DFT results

SnGe3Si8 [P3m1], v_{Ge}[0] (site 1 of 3), 36-atom supercell, elemental reference states | DFT-LDA (remark: doubtful: it includes the strain energy of another functional's geometry) | E_form 3.86 eV